Calculated properties

Task: estimate the r2SCAN with HSE06 band edges result for F incorporated on the O sublattice in Bi$_{2}$MgO$_{4}$ in No. 12 (Wyckoff position 4i (0.38, 0, 0.55)).
Answer: emission bandwidth at 300 K for hole capture by a center of charge 0 0.60 eV

Task: estimate the r2SCAN+rVV10 with HSE06 band edges result for a vacancy on the Se sublattice in BaSb$_{2}$Se$_{4}$ in No. 14 (4e site (0.23, 0.16, 0.57)) (remark: further charges may be stable).
Answer: emission FWHM at 300 K for electron capture in charge state +1 0.37 eV

Task: estimate the r2SCAN with HSE06 band edges result for Ce incorporated on the Sr sublattice in SrHfO$_{3}$ in No. 62 (remark: further charges may be stable).
Answer: emission FWHM at 300 K for electron capture in charge state +2 0.59 eV

Task: estimate the r2SCAN with HSE06 band edges result for Ba incorporated on the K sublattice in KCa$_{4}$(BO$_{3}$)$_{3}$ in No. 40.
Answer: emission bandwidth at 300 K for hole capture by a center of charge 0 0.65 eV

Q: What does r2SCAN with HSE06 band edges give for Cl on O's site in Ba2ScO3F in I4mm (site 2a at 0 0 0.48) (remark: further charges may be stable)?
A: The emission bandwidth at 300 K for hole capture by a center of charge 0 is 0.60 eV.

Task: estimate the r2SCAN with HSE06 band edges result for Co incorporated on the Ta sublattice in M-type HoTaO$_{4}$.
Answer: emission FWHM at 300 K for electron capture in charge state -1 0.62 eV

Task: estimate the r2SCAN with HSE06 band edges result for a Mg antisite on the Ti site in Mg$_{2}$Ti$_{3}$O$_{8}$ in No. 186 (remark: further charges may be stable).
Answer: emission FWHM at 300 K for electron capture in charge state -1 0.73 eV

Task: estimate the hybrid DFT (HSE06) result for F on O's site in ceria (CeO2) in Fm-3m (remark: further charges may be stable).
Answer: emission bandwidth at 300 K for hole capture by a center of charge 0 0.55 eV